First-principles data

Formula & Symmetry & Case & Functional & Quadrupole coupling constant C_Q(²⁷Al) [MHz] & Voronoi spin population of the atom [electrons] \\
\hline
alpha-Al2O3 & R-3c, #167 & (N_O + V_Al) complex, charge -3, spin 1/2, about C1 symmetry, nucleus: Al with 5 O at 1.85 to 2.00 Å and 1 N at 1.89 Å, 1.89 Å from the atom with the most spin & PBEsol on HSE06 geometries & -6.06 & 0.000 \\